GGA-PBEsol predicts that Ca2RhZn3 (R-3m, No. 166) has a density of states within about 0.4 eV of the Fermi level of 0.588 states/eV per atom. HSE12 predicts that a substitutional hafnium impurity at the titanium site (6-fold site) in Ti5CuSb2 (I4/mcm, No. 140) (doped with 10% hafnium) has a density of states within about 0.4 eV of the Fermi level of 0.559 states/eV per atom. HSE06 gives In2S (P21/m) a density of states within about 0.4 eV of the Fermi level of 0.175 states/eV per atom. HSE06 gives RhZn2Ga (P4/mmm) a density of states within about 0.4 eV of the Fermi level of 0.309 states/eV per atom.